Computed values

| crystal | symmetry | case | method | remark | spin-up residual resistivity (spin parallel to the initial moments) [μΩ·cm] | spin-down residual resistivity (spin antiparallel to the initial moments) [μΩ·cm] |
|---|---|---|---|---|---|---|
| Ni3Al | Pm-3m | randomly placed Al atoms on Ni sites, 5.8 per 100 lattice sites, i.e. 8% of the Ni sublattice, ferromagnetic initialization, static lattice, directionally averaged | PBEsol + Kubo-Greenwood | the extrapolation to zero broadening is over 20% unsure; spin-orbit coupling, which is left out, would probably raise it; any ferromagnetism of this host is weak, and may not be real | 100 | 110 |